DFT results

- HfSe$_8$TaZr$_2$ [C2/m], neutral interstitial zirconium, supercell size: 24 atoms, reference: pure elements: BEEF-vdW (remark: doubtful: it includes the strain energy of another functional's geometry) E$_{form}$ -1.3 eV
- LaSb$_2$(1 0 0) slab [P4/nmm], film 13.6 angstroms in thickness: N12 work function φ 2.5 eV